Ba6Mg5Ag(100) surface (Cmmm, no. 65), 9.0 Å slab by PET-OMAD-S (machine-learned potential) => surface energy γ 0.33 J m⁻²